First-principles data

amorphous Zn36Ga33W17In14 oxide; r²SCAN+rVV10 (remark: a learned potential made the glass; this method failed its lab check; its conductivities tend to be low); κAF(300 K) 0.663 W m⁻¹ K⁻¹; thermal diffusivity at 300 K 0.276 mm²/s
a-Si43C36H21 (2.448 g/cc); r²SCAN+rVV10 (remark: a learned potential made the glass; this method failed its lab check; its conductivities tend to be low); κAF(300 K) 0.998 W m⁻¹ K⁻¹; thermal diffusivity at 300 K 0.506 mm²/s
glassy SiC1.207N1.241 (mass density 2.783 g cm⁻³); r²SCAN+rVV10 (remark: a learned potential made the glass; this method failed its lab check; its conductivities tend to be low); κAF(300 K) 1.34 W m⁻¹ K⁻¹; thermal diffusivity at 300 K 0.661 mm²/s
glassy zirconium yttrium hafnium oxide (Zr0.7Y0.21Hf0.09O1.895); r²SCAN+rVV10 (remark: a learned potential made the glass; this method failed its lab check; its conductivities tend to be low); κAF(300 K) 0.983 W m⁻¹ K⁻¹; thermal diffusivity at 300 K 0.395 mm²/s
glassy Se-Te-Sb (35 at.% Te and 27 at.% Sb, balance Se); r²SCAN+rVV10 (remark: a learned potential made the glass; this method failed its lab check; its conductivities tend to be low); κAF(300 K) 0.164 W m⁻¹ K⁻¹; thermal diffusivity at 300 K 0.133 mm²/s
glassy IZO (In:Zn = 74:26); r²SCAN+rVV10 (remark: a learned potential made the glass; this method failed its lab check; its conductivities tend to be low); κAF(300 K) 0.793 W m⁻¹ K⁻¹; thermal diffusivity at 300 K 0.313 mm²/s
glassy Si0.444N0.556:H (10 at.% H, mass density 2.869 g cm⁻³); r²SCAN+rVV10 (remark: a learned potential made the glass; this method failed its lab check; its conductivities tend to be low); κAF(300 K) 1.36 W m⁻¹ K⁻¹; thermal diffusivity at 300 K 0.654 mm²/s
glassy tin aluminum oxide (Sn0.78Al0.22O1.89); r²SCAN+rVV10 (remark: a learned potential made the glass; this method failed its lab check; its conductivities tend to be low); κAF(300 K) 0.822 W m⁻¹ K⁻¹; thermal diffusivity at 300 K 0.336 mm²/s
glassy Si0.71B0.29:H (38 at.% H, mass density 1.761 g cm⁻³); r²SCAN+rVV10 (remark: a learned potential made the glass; the alloy has partly unmixed; this method failed its lab check; its conductivities tend to be low); κAF(300 K) 0.449 W m⁻¹ K⁻¹; thermal diffusivity at 300 K 0.265 mm²/s
glassy indium silicon zinc oxide (In0.64Si0.2Zn0.16O1.52); r²SCAN+rVV10 (remark: a learned potential made the glass; this method failed its lab check; its conductivities tend to be low); κAF(300 K) 0.687 W m⁻¹ K⁻¹; thermal diffusivity at 300 K 0.283 mm²/s
amorphous Ga50Sn23Zn18Zr9 oxide; r²SCAN+rVV10 (remark: a learned potential made the glass; this method failed its lab check; its conductivities tend to be low); κAF(300 K) 0.856 W m⁻¹ K⁻¹; thermal diffusivity at 300 K 0.335 mm²/s
glassy Se-P (8 at.% P, balance Se); r²SCAN+rVV10 (remark: a learned potential made the glass; this method failed its lab check; its conductivities tend to be low); κAF(300 K) 0.132 W m⁻¹ K⁻¹; thermal diffusivity at 300 K 0.104 mm²/s
glassy silicon aluminum boron oxide (Si0.61Al0.27B0.12O1.805); r²SCAN+rVV10 (remark: a learned potential made the glass; this method failed its lab check; its conductivities tend to be low); κAF(300 K) 0.890 W m⁻¹ K⁻¹; thermal diffusivity at 300 K 0.508 mm²/s
glassy Si0.289C0.578N0.133:H (17 at.% H, mass density 2.018 g cm⁻³); r²SCAN+rVV10 (remark: a learned potential made the glass; this method failed its lab check; its conductivities tend to be low); κAF(300 K) 0.841 W m⁻¹ K⁻¹; thermal diffusivity at 300 K 0.497 mm²/s
glassy Se-S-P (44 at.% S and 5 at.% P, balance Se); r²SCAN+rVV10 (remark: a learned potential made the glass; this method failed its lab check; its conductivities tend to be low); κAF(300 K) 0.127 W m⁻¹ K⁻¹; thermal diffusivity at 300 K 0.0977 mm²/s
amorphous Ga11Te89; r²SCAN+rVV10 (remark: a learned potential made the glass; this method failed its lab check; its conductivities tend to be low); κAF(300 K) 0.130 W m⁻¹ K⁻¹; thermal diffusivity at 300 K 0.116 mm²/s
glassy Ge-As-S (32 at.% As and 30 at.% S, balance Ge); r²SCAN+rVV10 (remark: a learned potential made the glass; this method failed its lab check; its conductivities tend to be low); κAF(300 K) 0.236 W m⁻¹ K⁻¹; thermal diffusivity at 300 K 0.148 mm²/s
glassy lanthanum silicon aluminum oxide (La0.39Si0.36Al0.25O1.68); r²SCAN+rVV10 (remark: a learned potential made the glass; this method failed its lab check; its conductivities tend to be low); κAF(300 K) 0.693 W m⁻¹ K⁻¹; thermal diffusivity at 300 K 0.337 mm²/s
glassy SiMgON (33.5 at.% Si, 3.7 at.% Mg, 47.1 at.% O and 15.7 at.% N); r²SCAN+rVV10 (remark: a learned potential made the glass; this method failed its lab check; its conductivities tend to be low); κAF(300 K) 0.980 W m⁻¹ K⁻¹; thermal diffusivity at 300 K 0.536 mm²/s
glassy Hf-Zr-Si-O (cation ratio Hf:Zr:Si = 67:20:13); r²SCAN+rVV10 (remark: a learned potential made the glass; this method failed its lab check; its conductivities tend to be low); κAF(300 K) 0.812 W m⁻¹ K⁻¹; thermal diffusivity at 300 K 0.330 mm²/s
glassy bismuth aluminum tellurium oxide (Bi0.35Al0.19Te0.46O1.73); r²SCAN+rVV10 (remark: a learned potential made the glass; this method failed its lab check; its conductivities tend to be low); κAF(300 K) 0.470 W m⁻¹ K⁻¹; thermal diffusivity at 300 K 0.232 mm²/s
glassy aluminum silicon strontium oxide (Al0.45Si0.28Sr0.27O1.505); r²SCAN+rVV10 (remark: a learned potential made the glass; this method failed its lab check; its conductivities tend to be low); κAF(300 K) 0.807 W m⁻¹ K⁻¹; thermal diffusivity at 300 K 0.403 mm²/s
glassy Te-Sb (15 at.% Sb, balance Te); r²SCAN+rVV10 (remark: a learned potential made the glass; this method failed its lab check; its conductivities tend to be low); κAF(300 K) 0.151 W m⁻¹ K⁻¹; thermal diffusivity at 300 K 0.133 mm²/s
amorphous C91H9 at 2.276 g/cm³; r²SCAN+rVV10 (remark: a learned potential made the glass; this method failed its lab check; its conductivities tend to be low); κAF(300 K) 1.58 W m⁻¹ K⁻¹; thermal diffusivity at 300 K 0.882 mm²/s